When the nearest metal to an H on metal at an O vacancy holding one H (charge +1) in amorphous In-Zn oxide (In:Zn = 2:1) is calculated with r2SCAN ΔSCF (remark: not checked against measurements; a learned potential made the glass; some sites include a lasting rearrangement of the glass), the site-to-site variation (1σ) in the Zn 2p core-level shift across the 7 sites where the atom in question is Zn is 0.26 eV.

When a metal with a share of the trapped electrons at an O vacancy holding one H (charge -1; with two electrons trapped on metals) in amorphous GaZnO_x (Ga/Zn = 1/1) is calculated with LAK ΔSCF on r2SCAN geometries (remark: not checked against measurements; a learned potential made the glass; some sites may ionize in a larger cell; some sites aren't minima in HSE06; some sites include a lasting rearrangement of the glass), the site-to-site variation (1σ) in the Zn 2p core-level shift across the 23 sites where the atom in question is Zn is 0.35 eV.

We ran r2SCAN ΔSCF on the nearest metal to an H on metal at an O vacancy holding one H (charge -1; with two electrons trapped on metals) in amorphous In-Ga-Zn-O (In:Ga:Zn = 3:1:1) (remark: not checked against measurements; a learned potential made the glass; most sites may ionize in a larger cell; some sites aren't minima in HSE06; some sites include a lasting rearrangement of the glass; most sites are probably less stable than at charge +1) and found that its site-to-site variation (1σ) in the Zn 2p core-level shift across the 14 sites where the atom in question is Zn is 0.28 eV.